Simulation summary

1. ordered Si0.5Sn0.5(0001) surface in R-3m, H-capped slab of thickness 13.7 Å: PBE+D3 CBM depth below vacuum 3.73 eV
2. KNaTe(001) surface in Pnma, thickness t = 9.4 Å: DFT (PBEsol) CBM depth below vacuum 1.70 eV
3. CdMnTe2 in P3m1, (11-20) surface, 6.8 Å film: DFT (PBE) (remark: not the ground state) CBM depth below vacuum 4.38 eV
4. rutile GeO2(001) surface in P4_2/mnm, thickness t = 7.3 Å: DFT (PBEsol) CBM depth below vacuum 6.67 eV
5. LiIO3(10-10) surface in P6_3, thickness t = 4.7 Å: WC CBM depth below vacuum 2.19 eV
6. NaBaP(10-10) surface in P-62m, thickness t = 20.4 Å: HSE06@PBE CBM depth below vacuum 1.59 eV
7. zinc-blende CdO(110) surface, thickness t = 7.3 Å: optB88-vdW CBM depth below vacuum 5.32 eV
8. zinc-blende BP(110) surface, thickness t = 14.4 Å: DFT (PBE) CBM depth below vacuum 4.91 eV